Simulation summary

formula; space group; functional; frequency of the strongest IR mode [1/cm]; IR intensity of the most intense mode [km/mol]; IR intensity summed over all modes [km/mol]; maximum polar-mode LO frequency ωLO [1/cm]
KNaC2; Pnma; r2SCAN; 227; 230; 737; 1891
orthorhombic EuFeO3; -; PBEsol+U; 332; 755; 5375; 615
ZnGeF4; P-1; r2SCAN+rVV10 and r2SCAN; 400; 257; 1640; 604
GaTiSbO6; P42nm; r2SCAN; 257; 2176; 11294; 794
LaMoO4; I41/a; r2SCAN+U and HSE06; 661; 3320; 6692; 830
monazite-type yttrium phosphate; -; r2SCAN; 1030; 844; 4583; 1188
ScAlSe3; Ama2; r2SCAN+rVV10 and r2SCAN; 204; 531; 2030; 434
ZnCrTeO6; P-31c; r2SCAN and HSE06; 486; 2724; 7360; 734
Ho3GaO6; Cmc21; r2SCAN; 320; 1511; 7030; 692
Na10SrSn12; I-43m; r2SCAN; 150; 1478; 3412; 168
K2In2B2P4O16(OH)2; P-1; r2SCAN; 1085; 2942; 21526; 3729
Cs3BP2; C2/c; r2SCAN+rVV10 and r2SCAN; 1134; 1844; 2470; 1169